| crystal | space group | theory | bulk elastic modulus [GPa] |
|---|---|---|---|
| K3Sr2US6 | C2/m | r2SCAN+rVV10 | 38 |
| monoclinic K2Y4Cu4Se9 (potassium yttrium copper selenide) | C2/m, #12 | r²SCAN | 50 |
| monoclinic Pd8Pt2Ga intermetallic | C2/m, #12 | r²SCAN | 199 |
| tetragonal Hf3CoRu2 intermetallic | P4/mmm, #123 | r²SCAN | 186 |
| orthorhombic ScB2C2 | Pbam, #55 | r²SCAN | 199 |
| cubic HfTiRuIr intermetallic | F-43m, #216 | r²SCAN | 215 |
| Pd3Au3Zn2 | P-62m | r²SCAN | 154 |
| orthorhombic MgFeB4 (magnesium iron boride) | Pbam, #55 | r²SCAN | 207 |
| hexagonal YNb6Sn6 intermetallic | P6/mmm, #191 | r²SCAN | 125 |
| trigonal Cd2TeS | P3m1, #156 | r2SCAN+rVV10 | 50 |
| trigonal BiMgF6 (bismuth magnesium fluoride) | P-31c, #163 | r²SCAN | 34 |
| tetragonal ScCo2B2 (scandium cobalt boride) | I4/mmm, #139 | r²SCAN | 185 |
| tetragonal YTi2Ga4 intermetallic | I4/mmm, #139 | r²SCAN | 102 |
| tetragonal Ni4Y2Ge3Sb | P-4m2, #115 | r²SCAN | 125 |
| CaAu2Zn2 | I4/mmm | r²SCAN | 78 |
| monoclinic K2MgZn2Se4 (potassium magnesium zinc selenide) | C2/m, #12 | r2SCAN+rVV10 | 34 |
| orthorhombic HoMnGe (holmium manganese germanide) | Pnma, #62 | r²SCAN | 84 |
| orthorhombic BaPt2B (barium platinum boride) | Ima2, #46 | r²SCAN | 93 |
| monoclinic Au2AlSn intermetallic | P21/m, #11 | r²SCAN | 97 |
| BaMn2O4(O2)2 | Fddd | r²SCAN | 55 |
| La7Br12Cl | R-3 | r2SCAN+rVV10 | 28 |
| monoclinic Mo2SbS2 | P21/m, #11 | r²SCAN | 86 |
| HfZrZn3 | Cmcm | r²SCAN | 118 |
| triclinic Co3Mn3Nb2O16 (cobalt manganese niobium oxide) | P1, #1 | r2SCAN+U | 138 |
| monoclinic Ca2CoIrO6 (calcium cobalt iridium oxide) | P21/c, #14 | r2SCAN+U | 151 |
| V11CrB8 | P2/m | r²SCAN | 275 |
| tetragonal CrV3O10 (chromium vanadium oxide) | P-4m2, #115 | r2SCAN+U+rVV10 | 72 |
| TaMnB4 | P6/mmm | r²SCAN | 202 |
| cubic NaIrCdH6 (sodium iridium cadmium hydride) | F-43m, #216 | r²SCAN | 60 |
| tetragonal Pd7InSb2 (palladium indium antimonide) | I4/mmm, #139 | r²SCAN | 141 |
| tetragonal V5NiPd4 intermetallic | P4/mmm, #123 | r²SCAN | 167 |
| monoclinic Fe2La2Si2N | C2/m, #12 | r²SCAN | 86 |